{"formula": "α-quartz SiO2", "sg": "#154", "case": "(C(Si) + Va(O)) complex, charge +1, spin 1/2, about C1 symmetry, nucleus: O with 1 C at 1.28 Å and 1 Si at 1.71 Å, 3.62 Å from the atom with the most spin", "xc": "DFT-HSE06", "remark": "this charge is never the stable one", "net p spin on the atom (in its PAW sphere) [electrons]": 0.004}
{"formula": "β-Si3N4", "case": "(B(Si) + C(Si)) complex, charge +1, spin 1, about Cs symmetry, nucleus: N with 3 Si at 1.70 to 1.73 Å, 2.59 Å from the atom with the most spin", "xc": "DFT-HSE06", "net p spin on the atom (in its PAW sphere) [electrons]": 0.057}
{"formula": "m-HfO2", "case": "(F(O) + N(i)) complex, charge +1, spin 1/2, on the O site with 3 Hf at a mean 2.08 Å, about C1 symmetry, nucleus: O with 1 N at 1.39 Å and 3 Hf at 2.16 to 2.31 Å, 1.39 Å from the atom with the most spin", "xc": "DFT-HSE06", "remark": "this charge is never the stable one", "net p spin on the atom (in its PAW sphere) [electrons]": 0.142}